1. Sc3TiAl2O9 [P-3m1, trigonal]: GGA-PBEsol theoretical energy band gap 0.00 eV